First-principles data

Compound	System	Method	Minimum adsorbate–surface N–Ru distance [Å]	d_max(C-N) within the adsorbate [Å]	N–N bond length in the adsorbate [Å]
(CH₃)₂NNH₂ on O-precovered Ru(0001) (9.8 O/nm²)	supercell area of 1.02 nm²	rev-vdW-DF2	2.19	1.49	1.49